Q: What does LDA give for an As(Sn) center in SnGe5 [Cm] (1 in 6) (remark: doubtful: it includes the strain energy of another functional's geometry)?
A: The substitution energy is 0.41 eV.

Task: estimate the DD-RSH-CAM result for Hf2Pt2GaBi [I-42d].
Answer: calculated band gap 0.94 eV

Q: What does optB88-vdW give for Al4N3P [P3m1]?
A: The density of states within about 0.4 eV of the Fermi level is 0.049 states/eV per atom.

Task: estimate the PBEsol result for Cu2ZrSTe2 [C2/m] (remark: without LO-TO splitting).
Answer: highest zone-center phonon 308 cm⁻¹